Calculated properties

Within r2SCAN with HSE06 band edges, H vacancy in Nd(SO4)(OH) [P21/c] is found to have a number of singly occupied orbitals in the +1 charge state of 0.00, a number of singly occupied orbitals in the 0 charge state of 1 and a number of singly occupied orbitals in the -1 charge state of 0.00. Within r2SCAN with HSE06 band edges, an In substitutional on Zn in 6H-ZnS (Wyckoff site 2b, x = 1/3, y = 2/3, z = 0.17) (remark: further charges may be stable) is found to have a number of singly occupied orbitals in the +1 charge state of 0.00 and a number of singly occupied orbitals in the 0 charge state of 1.